Calculations on a substrate-free HfO₂ film with a thickness of 8 cation layers, cut parallel to the (010) plane of the polar Pca21 crystal (without surface passivation, polar axis along [001]) with HSE06 on r²SCAN+rVV10 geometries (remark: not checked against measurements; the k-mesh can miss a band edge) yield an average ionization potential of the two surfaces of 8.16 eV, an E_vac − E_CBM averaged over both faces of 2.77 eV and a theoretical energy band gap (counting any surface states) of 5.39 eV. With HSE06 on r²SCAN+rVV10 geometries, we obtain for a substrate-free ZrO₂ film with a thickness of 2 cation layers, cut parallel to the (001) plane of the polar Pca21 crystal (P along [001], double-sided H₂O adsorption (2 per face) with 1 H⁺ removed at P+ and re-adsorbed at P−, all per 27 Å² cell) (remark: not checked against measurements; sensitive to the arrangement of H; the k-mesh can miss a band edge) a surface ionization energy at the positive end of the polarization of 6.89 eV, an IP on the negative side of the polarization of 6.50 eV, an electron affinity (EA) on the face with positive polarisation charge of 1.29 eV, a P− surface electron affinity of 0.90 eV and a theoretical energy band gap (counting any surface states) of 5.60 eV. With one-shot HSE06 on r²SCAN+rVV10 orbitals and geometries, we obtain for an unsupported 6-cation-layer Hf₀.₅Zr₀.₅O₂ (010) slab cleaved from the monoclinic P21/c phase (Hf planes alternating with Zr planes, no capping or adsorbates) (remark: this method missed its lab check; the k-mesh can miss a band edge) a mean bulk-based ionization potential (IP) of the top and bottom surfaces of 8.89 eV.